Mg4Sc2N in #164 was studied in r²SCAN, where its magnetic moment equals 0.00 μB per atom.
Within r2SCAN+rVV10, AgHoS2 in #166 (remark: 4f moments left out) is found to have a magnetic moment of 0.00 μB per atom.